| Formula | Space group | Functional | Result |
|---|---|---|---|
| Eu3B2S6 | C2/c | DFT (r2SCAN) | nearest neighbours (B–S) 1.82 Å; nearest neighbours (Eu–S) 2.96 Å |
| Bi2SbTe3 | P-3m1 | r2SCAN+rVV10 | nearest neighbours (Sb–Te) 3.02 Å; nearest neighbours (Bi–Bi) 3.03 Å; nearest neighbours (Bi–Te) 3.06 Å |